Crystal	Case	Functional	Remark	Electron affinity [eV]
ordered TiSe1.5S1.5	two-dimensional crystal, lattice fixed to that of Hf2Se3S3	PBE	doubtful	5.05
WSSe	two-dimensional crystal, under an in-plane biaxial strain of -1%	HSE06	doubtful: the step to a band edge, which was taken from another method's bands, may not hold here	3.78
SnS	two-dimensional crystal, lattice fixed to that of SnSe	HSE06@PBE	-	3.26
SnZnO2	two-dimensional crystal	PBEsol	doubtful	5.59
In2AlGaSe2Te2	sheet	PBE+D3(BJ)	doubtful	4.38
BiSbS3	two-dimensional crystal, under an in-plane biaxial strain of -1.6%	PBE	doubtful	5.11
HfS2	two-dimensional crystal	PBEsol	-	5.18
MoTe2	sheet, -0.5% biaxial strain in its plane	r2SCAN	-	3.88
ordered InSe0.5S0.5	two-dimensional crystal	PBE	doubtful	4.71
CaH2O2	two-dimensional crystal, under an in-plane biaxial strain of +3%	PBE	-	1.27
PbBi2Te4	two-dimensional crystal	r2SCAN	-	4.33
MgSn2O3	two-dimensional crystal, uniaxial Δa/a0 = +4%, with a the shortest lattice vector	r2SCAN	-	2.37